Computed values

| compound | case | theory | remark | d(Ru–C) at the transition state for the bond being cleaved [Å] | absolute value of the transition-state imaginary frequency, frozen slab [1/cm] | Bader charge on the adsorbate in the transition state (net) [e] | zero-point vibrational energy correction to the forward reaction barrier [eV] |
|---|---|---|---|---|---|---|---|
| reaction Ru(C2H5)Cp(CO)2* → RuCp(CO)2* + C2H5* on Ru(0001) precovered with 5.0 C2H5 per nm² | periodic surface cell of 1.59 square nanometres | rev-vdW-DF2 | the layer rearranges into a higher form than its reference, and a lower one may exist; the search may have missed a lower arrangement of the layer | 3.13 | 189 | -1.07 | -0.11 |